Calculated properties

According to r2SCAN+rVV10, the (11-22) face of hexagonal niobium diboride has a work function of 4.39 eV. As measured, NbB2 (P6/mmm) has a work function of 3.65 eV (thermionic emission). According to r2SCAN+rVV10, the (221) face of B2 RhSc (Pm-3m) has a work function of 3.50 eV. At the r2SCAN level, the (221) face of cerium tetraboride (CeB4) (P4/mbm) shows a work function of 3.43 eV. At the r2SCAN level, the (121) face of Cu4Nd3Ge4 (Immm) shows a work function of 3.77 eV. According to r2SCAN, the (10-10) face of Tl2CaP2 (P6_3/mmc) has a work function of 3.98 eV. At the r2SCAN+rVV10 level, the (001) face of BiZrCa (P4/nmm) shows a work function of 2.45 eV. At the r2SCAN level, the (114) face of Sc2LaSi4 (Immm) shows a work function of 3.60 eV. According to r2SCAN, the (0001) face of Tc2N (P6_3/mmc) has a work function of 5.75 eV. At the r2SCAN level, the (021) face of Sn3Pd5Ba (Cmcm) shows a work function of 3.58 eV. According to r2SCAN, the (201) face of RuTa5 (C2/m) has a work function of 4.08 eV. At the r2SCAN level, the (110) face of AlAgSc2 (P4/mmm) shows a work function of 3.71 eV. According to r2SCAN, the (011) face of FeMo5Ta6 (Immm) has a work function of 3.91 eV. According to r2SCAN, the (221) face of uranium tetraboride (UB4) (P4/mbm) has a work function of 3.69 eV. As measured, UB4 (P4/mbm) has a work function of 3.4 eV (extrapolated to 0 K from linear high-temperature dependence). At the LDA level, the (110) face of CsCl-type RhY shows a work function of 3.83 eV. At the r2SCAN level, the (001) face of SnIr2Dy2 (C2/c) shows a work function of 3.49 eV. At the r2SCAN level, the (1-31) surface of HfZr4C4 (P-1) shows a work function of 3.41 eV. At the r2SCAN level, the (110) surface of LaY2Ge4 (Immm) shows a work function of 3.62 eV. According to r2SCAN, the (0001) surface of La2Ir7 (R-3m) has a work function of 2.69 eV. At the r2SCAN level, the (101) face of Ru2Ta (Pnma) shows a work function of 4.38 eV. According to r2SCAN, the (211) face of AlMgCa (Imma) has a work function of 3.44 eV. According to PBEsol, the (001) surface of Hf3NiGe3 (C2/m) (no spin) has a work function of 4.03 eV. According to r2SCAN, the (211) surface of Y2MgCu2 (P4/mbm) has a work function of 3.33 eV. According to r2SCAN, the (211) face of NiMo3 (Pm-3n) (nonmagnetic calculation) has a work function of 4.27 eV. At the r2SCAN+rVV10 level, the (311) face of GaRhSc2 (Fm-3m) shows a work function of 3.52 eV.